Simulation summary

- Sr2SeI2 in Pnma: r2SCAN+rVV10 density 4.81 g/cm³, signed distance to the hull of all other phases (positive above) 47 meV/atom, crystal binding energy relative to isolated atoms 3.97 eV per atom
- BaRb2S2 in P-3m1, #164: HSE computed smallest direct gap 3.48 eV
- FeTiH6 in P6_3mc, #186: GGA-PBE density 3.49 g/cm³, signed distance to the hull of all other phases (positive above) 57 meV/atom, crystal binding energy relative to isolated atoms 3.10 eV per atom
- RhMn3 in Cmcm, #63: r²SCAN density 7.85 g/cm³, crystal binding energy relative to isolated atoms 4.09 eV per atom, D(EF) 0.41 per eV per atom
- Bi2Eu in Cmcm, #63: r²SCAN max. atomic moment 6.88 Bohr magnetons, magnetization 0.00 T, absolute value of the spin polarization at EF 0.0 %, energy gain of the FM state over the most stable alternative spin configuration -10 meV per magnetic atom
- NiMgO2 in P4/mmm, #123: HSE max. atomic moment 1.67 Bohr magnetons, magnetization 0.00 T, energy gain of the FM state over the most stable alternative spin configuration -126 meV per magnetic atom
- MnCoF4 in P2/m, #10: r2SCAN+U density 4.26 g/cm³, signed distance to the hull of all other phases (positive above) 46 meV/atom
- AlCuGd in P-62m, #189: r²SCAN formation energy from the elements -0.44 eV per atom
- InNaTe2 in I4/mcm, #140: HSE computed smallest direct gap 1.53 eV
- ZnBeMgAs2 in P3m1, #156: r²SCAN volume 17.6 Å^3/atom
- W3SnO9 in Cmcm, #63: r²SCAN density 7.39 g/cm³, signed distance to the hull of all other phases (positive above) 68 meV/atom, crystal binding energy relative to isolated atoms 6.14 eV per atom, D(EF) 0.27 per eV per atom
- Cs3ScBr6 in R-3: rev-vdW-DF2 net spin moment 0.00 Bohr magnetons per atom
- Li5TiP3 in Imm2: r²SCAN net spin moment 0.00 Bohr magnetons per atom
- RuTi2Zr in P4/nmm, #129: r²SCAN density 6.89 g/cm³, signed distance to the hull of all other phases (positive above) 38 meV/atom, crystal binding energy relative to isolated atoms 5.72 eV per atom, D(EF) 0.85 per eV per atom
- GdAgSb2 in P4/nmm: r²SCAN max. atomic moment 7.08 Bohr magnetons, magnetization 0.00 T, absolute value of the spin polarization at EF 0.0 %, energy gain of the FM state over the most stable alternative spin configuration -6 meV per magnetic atom
- ZrHg3F10 in Cmcm, #63: PBE0 computed smallest direct gap 4.45 eV, computed electronic band gap Eg with SOC included 4.23 eV, density 8.08 g/cm³, signed distance to the hull of all other phases (positive above) 58 meV/atom
- Pb2Tl2RhCs3 in P4/mmm, #123: r²SCAN density 5.69 g/cm³, signed distance to the hull of all other phases (positive above) 57 meV/atom, crystal binding energy relative to isolated atoms 2.37 eV per atom, D(EF) 0.30 per eV per atom
- neodymium orthotantalate (NdTaO4) in Cmc2_1, #36: r2SCAN+rVV10 (remark: 4f moments left out) net spin moment 0.00 Bohr magnetons per atom
- RhTiAs in P-62m, #189: r2SCAN+rVV10 formation energy from the elements -0.93 eV per atom
- Ga6Fe6Sc in Immm, #71: r²SCAN formation energy from the elements -0.28 eV per atom
- AlLiSiTe4 in I-4, #82: r2SCAN+rVV10 volume 30.5 Å^3/atom
- Ba3(AsO4)2 in R-3m: HSE computed energy band gap 6.28 eV
- LiOH·H2O in Cmc21: r2SCAN+D4 formation energy from the elements -1.31 eV per atom; vs expt.: LiOH(H2O) (C2/m): formation enthalpy = -188.77 kcal/mol, or -1.3643 eV/atom (single crystal, 298 K)
- CoMo3Zr2 in R-3m, #166: r²SCAN density 8.51 g/cm³, signed distance to the hull of all other phases (positive above) 83 meV/atom, crystal binding energy relative to isolated atoms 5.59 eV per atom, D(EF) 0.80 per eV per atom
- Rb3OBr in Pm-3m: r2SCAN+rVV10 formation energy from the elements -1.46 eV per atom
- Y4FeGa12 in Im-3m: GGA-PBE net spin moment 0.08 Bohr magnetons per atom
- magnesium aluminium hydride (MgAl2H8) in C2/m, #12: vdW-DF-cx net spin moment 0.00 Bohr magnetons per atom
- NiFe2O4 in P-1: r2SCAN+U max. atomic moment 4.04 Bohr magnetons, energy gain of the FM state over the most stable alternative spin configuration -166.1 meV per magnetic atom; vs expt.: NiFe2O4 (inverse spinel, Fd-3m): ordered moment = 4.73 μB (for Fe, octahedral B site, neutron diffraction)
- NiAgF3 in C2/m, #12: r2SCAN+U (remark: the magnetic order is undecided) max. atomic moment 1.72 Bohr magnetons, magnetization 0.36 T, energy gain of the FM state over the most stable alternative spin configuration 0.0 meV per magnetic atom
- strontium thioaluminate (SrAl2S4) in Fdd2, #43: HSE computed energy band gap 4.35 eV
- Pt2HgI6 in P-1, #2: HSE computed smallest direct gap 2.13 eV
- rubidium silver bismuth chloride (Rb2AgBiCl6) in Fm-3m, #225: r2SCAN+rVV10 formation energy from the elements -1.58 eV per atom